r²SCAN+rVV10 gives initially bare CoSi2(111), ending in a Si-Co-Si trilayer, after adsorbing 24.6 H per nm² (A = 1.10 nm² per surface cell) (remark: a rebuilt layer, which a real surface needn't reach; from a provisional projection) a back-bond strength as mean ICOHP before modification, Si–Co bonds that stay intact at surface Si bonding to 1 added H of -2.12 eV and an ICOHP_avg,after of retained Si–Co back bonds for surface Si coordinated by 1 added H of -1.90 eV.